According to HSE06 with spin–orbit coupling, mobile electrons in Al<sub>2</sub>Si<sub>4</sub>O<sub>10</sub>(O<sub>2</sub>) in P-1 (remark: The electrons are so heavy that they may hop rather than move in bands, which the calculation assumes) has an absolute Seebeck coefficient S(T = 900 K) at doping level N = 1e+18 cm⁻³ of -742 μV K⁻¹, an absolute Seebeck coefficient S(T = 900 K) at doping level N = 1e+19 cm⁻³ of -543 μV K⁻¹, an absolute Seebeck coefficient S(T = 900 K) at doping level N = 1e+20 cm⁻³ of -344 μV K⁻¹ and an absolute Seebeck coefficient S(T = 900 K) at doping level N = 1e+21 cm⁻³ of -140 μV K⁻¹.
At the r²SCAN with spin–orbit coupling level, electrons in Ba2Zn2Sb2O in P63/mmc (remark: The undoped crystal's own electrons and holes change the coefficient by 10 μV/K or more up to 10¹⁸ per cm³ at 900 K, and the second set's often at heavier doping and lower temperature too. Those values hang on the gap, and on giving electrons and holes the same relaxation time. r2SCAN usually makes a gap too narrow. HSE06 gives these bands a gap of 0.85 eV) shows an absolute Seebeck coefficient S(T = 900 K) at doping level N = 1e+18 cm⁻³ of -333 μV K⁻¹, an absolute Seebeck coefficient S(T = 900 K) at doping level N = 1e+19 cm⁻³ of -422 μV K⁻¹, an absolute Seebeck coefficient S(T = 900 K) at doping level N = 1e+20 cm⁻³ of -239 μV K⁻¹ and an absolute Seebeck coefficient S(T = 900 K) at doping level N = 1e+21 cm⁻³ of -85 μV K⁻¹.